Computed values

cubic Tl2SeCl6 in Fm-3m, No. 225 by HSE06 under pressure (with r2SCAN+rVV10's cells and pressures) → least direct HSE06 gap's slope with the logarithm of the volume 2.06 eV
hexagonal Cs4CdSe3 in P-6, No. 174 by HSE06 under pressure (with r2SCAN's cells and pressures) → least direct HSE06 gap's slope with the logarithm of the volume -1.91 eV
triclinic Cs34Sr7S24 in P1, No. 1 by HSE06 under pressure (with r2SCAN's cells and pressures) → least direct HSE06 gap's slope with the logarithm of the volume -2.04 eV
orthorhombic InBF4 in Pnma, No. 62 by HSE06 under pressure (with r2SCAN's cells and pressures) → least direct HSE06 gap's slope with the logarithm of the volume 1.66 eV